Simulation summary

We ran HSE06 on r²SCAN geometries on a Ga atom (bonded to 4 O; 2.88 Å from the defect) at an O vacancy (charge +2; the missing O was bonded to 3 Ga; nearest metals Ga at 2.0 Å, Ga at 2.1 Å, Ga at 2.2 Å, Ga at 2.9 Å and Ga at 3.5 Å) in amorphous In-Ga-Zn oxide (In:Ga:Zn = 1:4:1) (remark: such values missed their lab check; a learned potential made the glass; includes a lasting rearrangement of the glass; the sign means little, as η is near 1) and found that its ⁷¹Ga quadrupole coupling C_Q (eQV_zz/h) is 13.5 MHz.

When a Ga atom (bonded to 4 O; 3.23 Å from the defect) at interstitial H (charge -1; as a hydroxyl; nearest metals Ga at 2.4 Å, Ga at 2.4 Å, Ga at 2.6 Å, In at 2.9 Å and In at 3.1 Å) in non-crystalline In-Ga oxide of metal composition In:Ga = 1:1 is calculated with LAK on r²SCAN geometries (remark: such values missed their lab check; a learned potential made the glass; it may ionize in a larger cell; metals trap two of the electrons, and in HSE06 such forms are almost never as stable as charge +1; includes a lasting rearrangement of the glass), the ⁷¹Ga quadrupole coupling C_Q (eQV_zz/h) is 41.4 MHz.

We ran r2SCAN meta-GGA on a Ga atom (bonded to 4 O; 3.37 Å from the defect) (the higher in coupling of 2 such) at interstitial H (charge -1; as a hydroxyl; nearest metals Ga at 2.5 Å, Ga at 2.5 Å, Zn at 2.6 Å, Zn at 3.0 Å and In at 3.3 Å) in amorphous InGaZnO4 (remark: such values missed their lab check; a learned potential made the glass; it may ionize in a larger cell; metals trap two of the electrons, and in HSE06 such forms are almost never as stable as charge +1; includes a lasting rearrangement of the glass) and found that its ⁷¹Ga quadrupole coupling C_Q (eQV_zz/h) is 22.8 MHz and its η (EFG) is 0.68.

When a Ga atom (bonded to 4 O; 2.89 Å from the defect) at an O vacancy holding two H (charge 0; as two H on metals; the missing O was bonded to 1 In and 2 Ga; nearest metals Ga at 1.8 Å, In at 2.2 Å, Ga at 2.5 Å, Ga at 2.9 Å and Ga at 3.5 Å) in non-crystalline In-Ga oxide of metal composition In:Ga = 3:1 is calculated with HSE06 on r²SCAN geometries (remark: such values missed their lab check; a learned potential made the glass), the ⁷¹Ga quadrupole coupling C_Q (eQV_zz/h) is 11.5 MHz.

When a Ga atom (bonded to 4 O; to 5 O without the defect; 3.85 Å from the defect) at an O vacancy holding two H (charge 0; as two H on metals; the missing O was bonded to 1 In and 2 Ga; nearest metals Ga at 1.9 Å, In at 2.4 Å, In at 3.1 Å, Ga at 3.3 Å and Ga at 3.4 Å) in non-crystalline In-Ga oxide of metal composition In:Ga = 1:2 is calculated with r2SCAN meta-GGA (remark: such values missed their lab check; a learned potential made the glass; includes a lasting rearrangement of the glass), the ⁷¹Ga quadrupole coupling C_Q (eQV_zz/h) is -23.4 MHz and the η (EFG) is 0.76.

When a Ga atom (bonded to 5 O; 2.55 Å from the defect) at an O vacancy (charge +2; the missing O was bonded to 1 Ga and 2 Zn; nearest metals Zn at 2.4 Å, Ga at 2.5 Å, Zn at 2.7 Å, Zn at 3.0 Å and Zn at 3.4 Å) in amorphous In-Ga-Zn oxide (In:Ga:Zn = 5:1:3) is calculated with LAK on r²SCAN geometries (remark: such values missed their lab check; a learned potential made the glass; includes a lasting rearrangement of the glass), the ⁷¹Ga quadrupole coupling C_Q (eQV_zz/h) is 11.6 MHz.

When a Ga atom (bonded to 6 O; 3.81 Å from the defect) at interstitial H (charge -1; as H on metal; nearest metals Ga at 1.7 Å, Zn at 1.8 Å, Zn at 2.7 Å, Ga at 3.0 Å and Ga at 3.1 Å) in amorphous InGaZnO_x (In/Ga/Zn molar ratio 2/2/1) is calculated with LAK on r²SCAN geometries (remark: such values missed their lab check; a learned potential made the glass; usually not the lowest form at this charge), the ⁷¹Ga quadrupole coupling C_Q (eQV_zz/h) is -5.9 MHz.

We ran HSE06 on r²SCAN geometries on a Ga atom (bonded to 4 O; 3.95 Å from the defect) at interstitial H (charge +1; as a hydroxyl; nearest metals In at 2.4 Å, Ga at 2.5 Å, In at 2.6 Å, Ga at 3.0 Å and Ga at 3.4 Å) in non-crystalline In-Ga oxide of metal composition In:Ga = 1:5 (remark: such values missed their lab check; a learned potential made the glass; the sign means little, as η is near 1) and found that its ⁷¹Ga quadrupole coupling C_Q (eQV_zz/h) is -3.1 MHz.